First-principles data

| crystal | symmetry | system | expt. | functional | result |
|---|---|---|---|---|---|
| Zn<sub>2</sub>Ta | P6<sub>3</sub>/mmc, hexagonal | (11-21) face | - | r²SCAN | surface energy 2.28 J/m2 |
| NiAs-type BaO | P63/mmc | - | BaO (NaCl type, Fm-3m): formation enthalpy -553.5 kJ/mol (298 K) | r²SCAN | energy of formation -2.74 eV/atom |
| TiLa<sub>2</sub>O<sub>5</sub> | Pnma, orthorhombic | - | - | HSE06 | computed least direct gap 5.26 eV |
| Mg<sub>4</sub>Sb<sub>2</sub>O<sub>9</sub> | P-3c1, trigonal | - | - | HSE06 | computed least direct gap 4.97 eV; computed band gap with spin-orbit coupling 4.93 eV; density 5.00 g/cm³; energy above competing phases -15 meV/atom |
| W<sub>8</sub>Ti | I4/mmm, tetragonal | (210) face | - | r²SCAN | surface energy 3.84 J/m2 |
| VMgNaO<sub>4</sub> | Pnma, orthorhombic | - | - | r²SCAN+U, of the electrons alone, at long wavelengths | birefringence 0.044; refractive index 1.808 |
| ordered KTe<sub>0.5</sub>Se<sub>1.5</sub> | P2<sub>1</sub>/c, monoclinic | (101) face | - | r²SCAN+rVV10 | surface energy 0.23 J/m2 |
| Al<sub>2</sub>SiSe | I-42d, tetragonal | - | - | r²SCAN | net moment 0.00 μB/atom |
| Zn<sub>2</sub>AgBO<sub>4</sub> | I-42m, tetragonal | - | - | HSE06 with spin-orbit coupling where it matters, averaged at 300 K, over all directions | mean hole mass in HSE06 1.45 mₑ |
| Ta<sub>5</sub>S<sub>2</sub> | I4/mmm, tetragonal | - | - | r²SCAN, from the optical spectrum | plasma energy of the free electrons 3.82 eV |
| Fe<sub>3</sub>Ga<sub>2</sub>P<sub>4</sub>O<sub>16</sub> | P-1, triclinic | - | - | r²SCAN+U | density 3.85 g/cm³; energy above competing phases 25 meV/atom |
| Rb<sub>3</sub>NbO<sub>8</sub> | I-42m, tetragonal | - | - | DD-r²SCANH with spin-orbit coupling | excess of the least direct gap over the band gap by DD-r2SCANH 0.17 eV |
| PtIr | R-3m, rhombohedral | - | - | r²SCAN+D4 | volume 14.6 Å³/atom |
| CoY<sub>3</sub>O<sub>6</sub> | Cmc2<sub>1</sub>, orthorhombic | - | - | HSE06 | computed least direct gap 3.33 eV |
| ordered CuInTe<sub>0.5</sub>S<sub>1.5</sub> | C2, monoclinic | - | - | r²SCAN | volume 23.2 Å³/atom |
| ZnBa<sub>2</sub>Sb<sub>2</sub> | Ibam, orthorhombic | - | - | AMSET without the carriers' screening of phonons (r²SCAN's bands fitted to HSE06's, with spin-orbit coupling) | mobility of holes at 600 K by AMSET 21 cm²/(V s); peak power factor with holes at 600 K by AMSET 9.4 μW/(cm K²); Seebeck coefficient with 10¹⁹ holes per cm³ at 600 K by AMSET 359 μV/K; peak figure of merit with holes at 600 K for an assumed lattice 0.41; mobility of holes at 600 K by AMSET along the second-best axis 21 cm²/(V s); rate at which polar phonons scatter holes in the pure crystal at 600 K 156.1 per ps |
| Ti<sub>5</sub>ZnN<sub>6</sub> | C2/m, monoclinic | - | - | PBEsol | energy of formation -1.56 eV/atom |
| ZrGdB<sub>4</sub> | P6/mmm, hexagonal | - | - | r²SCAN | reflectance at 58.4 nm by TDDFT 10.6 %; reflectance at 30.4 nm by TDDFT 3.01 %; depth of absorption at 58.4 nm by TDDFT 12.1 nm; depth of absorption at 30.4 nm by TDDFT 12.0 nm |
| NiLi<sub>2</sub>F<sub>4</sub> | Imma, orthorhombic | (001) face | - | r²SCAN+U | surface energy 0.65 J/m2 |
| Pd<sub>5</sub>Ta | Cmmm, orthorhombic | - | - | r²SCAN | volume 15.2 Å³/atom |
| Rb<sub>4</sub>Cs<sub>2</sub>O | I4/mmm, tetragonal | - | - | r²SCAN | volume 76.2 Å³/atom |
| ordered Mg<sub>0.5</sub>Zn<sub>0.5</sub>S | Pna2<sub>1</sub>, orthorhombic | - | - | G0W0 from r²SCAN (with r²SCAN's spin-orbit coupling added) | computed least direct gap by G0W0 with spin-orbit coupling 4.67 eV; computed excess of the least direct gap over the band gap by G0W0 with spin-orbit coupling 0.00 eV |
| ScPa | P-6m2, hexagonal | - | - | r²SCAN+rVV10 | bulk modulus 74 GPa |
| ZnCu<sub>2</sub>SiTe<sub>2</sub>S<sub>2</sub> | C2, monoclinic | temperature: 300, mass of: Te, mass: 32.1 | - | Boltzmann equation in r²SCAN, with Te's mass set to 32.1 | mean lattice thermal conductivity at 300 K by the Boltzmann equation in r2SCAN, with one element's mass changed 6.30 W/(m K); lattice thermal conductivity in its best direction at 300 K by the Boltzmann equation in r2SCAN, with one element's mass changed 6.58 W/(m K); lattice thermal conductivity in its worst direction at 300 K by the Boltzmann equation in r2SCAN, with one element's mass changed 6.09 W/(m K); ratio of the best direction's lattice thermal conductivity to the worst's at 300 K by the Boltzmann equation in r2SCAN, with one element's mass changed 1.08; mean lattice thermal conductivity with one isotope of each element at 300 K by the Boltzmann equation in r2SCAN, with one element's mass changed 6.37 W/(m K); mean width of the phonons, as a share of their frequency, at 300 K by the Boltzmann equation in r2SCAN, with one element's mass changed 2.72 % |